DFT results

| Compound | Symmetry | System | Method | Result |
|---|---|---|---|---|
| LaVO3 | Imma, no. 74 | - | PBEsol+DMFT | highest long-lived on-site d-electron moment in the paramagnetic (PM) phase 1.795 μ_B; largest instantaneous d-shell moment m_inst 2.100 μ_B |
| La2Mg5Si3 | P4mm, no. 99 | - | BEEF-vdW | formation energy per atom -0.36 eV per atom |
| TaW2S2Se4 | P3m1, no. 156 | at p = 2 GPa | rVV10 | atomic volume 20.6 Å³/atom |
| Y2RuZnC | P4/mmm, no. 123 | - | r2SCAN meta-GGA | atomic volume 19.0 Å³/atom |